When Ba2Pb2Mn3O10 (Cmce, #64) is calculated with r2SCAN+U (remark: the magnetic order is undecided), the net magnetic moment is 0.18 μB/atom.
We ran r2SCAN on LaSn3SiP3S12 (P1, #1) and found that its net magnetic moment is 0.00 μB/atom.
When CaZn2Si2 (I4/mmm, #139) is calculated with r2SCAN, the net magnetic moment is 0.00 μB/atom.
When BaZnP2Se6 (P2_1, #4) is calculated with PBEsol, the net magnetic moment is 0.00 μB/atom.
We ran r2SCAN on Li2InAl (F-43m) and found that its net magnetic moment is 0.00 μB/atom.
We ran HSE06 on WAl2C2 (P-6m2, #187) and found that its net magnetic moment is 0.00 μB/atom.
When ilmenite-type LiNbO3 (R-3) is calculated with HSE06, the net magnetic moment is 0.00 μB/atom.
We ran r2SCAN+rVV10 on CsRbTlAsTe3 (P2_13, #198) and found that its net magnetic moment is 0.00 μB/atom.
When CdZnSi2As4 (I-42m, #121) is calculated with r2SCAN, the net magnetic moment is 0.00 μB/atom.
We ran r2SCAN+rVV10 on SrGa2Ge2As2 (R-3m) and found that its net magnetic moment is 0.00 μB/atom.
We ran r2SCAN on Bi4Ta18O13 (P4/mmm) (remark: the magnetic order is undecided) and found that its net magnetic moment is 0.02 μB/atom.
We ran r2SCAN+rVV10 on CuBS2 (R3c, #161) and found that its net magnetic moment is 0.00 μB/atom.